Simulation summary

With PET-MAD, by classical dynamics, we obtain for double perovskite Ba2ScNbO6 [Fm-3m] (element: O, temperature: 1200, vacancies: 2) an activation energy of O's diffusion with 2% of its sites empty, in dynamics under a universal potential of 0.80 eV.